Computed values

RPBE ΔSCF on r2SCAN+rVV10 geometries run on gaseous triphenylbismuth (BiPh3), Bi atom (bonded to 3 C), free molecule (remark: its lab check passed, but lacked some of these elements) finished: core-level Bi 4f7/2 binding-energy shift (relative to Bi bonded to 3 C in gaseous BiMe3) = -0.28 eV